Q: What does PBE give for NaOCN (space group P3_1)?
A: The modulus of rigidity (G) is 3 GPa and the elastic modulus is 10 GPa.

Q: What does PBE give for LuFe2Si2 (space group I4/mmm)?
A: The modulus of rigidity (G) is 71.3 GPa and the elastic modulus is 185 GPa.

Q: What does r2SCAN give for CoZrP (space group Pnma)?
A: The modulus of rigidity (G) is 123.6 GPa and the elastic modulus is 309 GPa.

Task: estimate the r2SCAN result for Sc2W3Ir3 (space group P4/mmm).
Answer: modulus of rigidity (G) 94 GPa and elastic modulus 247 GPa

Task: estimate the r2SCAN result for SrTiN2 (space group P4/nmm).
Answer: modulus of rigidity (G) 56 GPa and elastic modulus 148 GPa

Q: What does r2SCAN+U give for CrCu4Br6Cl (space group F-43m)?
A: The modulus of rigidity (G) is 11 GPa and the elastic modulus is 29 GPa.

Q: What does r2SCAN give for GdIr4B (space group Cmmm)?
A: The modulus of rigidity (G) is 104 GPa and the elastic modulus is 275 GPa.

Q: What does r2SCAN give for LaNi4Pt (space group Cmmm)?
A: The modulus of rigidity (G) is 68 GPa and the elastic modulus is 178 GPa.

Task: estimate the PBE result for Zn3La (space group Cmcm).
Answer: modulus of rigidity (G) 20.7 GPa and elastic modulus 56 GPa

Q: What does r2SCAN give for YNi2Ge (space group P63/mmc)?
A: The modulus of rigidity (G) is 51 GPa and the elastic modulus is 132 GPa.

Task: estimate the r2SCAN result for MnReCrV (space group P4/nmm) (no spin).
Answer: modulus of rigidity (G) 137 GPa and elastic modulus 354 GPa

Q: What does r2SCAN give for Os2GdB2 (space group Fddd)?
A: The modulus of rigidity (G) is 63.4 GPa and the elastic modulus is 173 GPa.

Q: What does r2SCAN give for RhCuSe2 (space group P3m1)?
A: The modulus of rigidity (G) is 26 GPa and the elastic modulus is 73 GPa.

Q: What does r2SCAN+rVV10 give for CaH2B2O5 (space group Pmn2_1)?
A: The modulus of rigidity (G) is 62 GPa and the elastic modulus is 142 GPa.

Task: estimate the r2SCAN+rVV10 result for LuOI (space group Pmmn).
Answer: modulus of rigidity (G) 20 GPa and elastic modulus 49 GPa

Task: estimate the r2SCAN result for LuScS3 (space group Fddd) (no spin).
Answer: modulus of rigidity (G) 40 GPa and elastic modulus 97 GPa